Calculated properties

When the recoil ejection of O from the surface of rearranged form of fluorinated wurtzite ZnO(10-10), with F (kick along the outward normal to the O atom, which has 3 O-Zn bonds to the surface and lies 1.73 Å below the highest atom, 1.34 nm² cell at 0 K, one trajectory after a recoil of 7.284 eV) is calculated with r2SCAN molecular dynamics, the elevation of O relative to its starting height at an elapsed time of 91 fs is 3.50 Å.
When the recoil ejection of O from the surface of chlorinated monoclinic HfO₂(-111) bearing 2.3 terminal Cl/nm² and 6.9 μ-Cl/nm² (kick along the outward normal to the O atom, which has 4 O-Hf bonds to the surface and lies 3.14 Å below the highest atom, 1.31 nm² cell at 0 K, one trajectory after a recoil of 13.65 eV) is calculated with r2SCAN molecular dynamics, the elevation of O relative to its starting height at an elapsed time of 96.44 fs is 6.51 Å.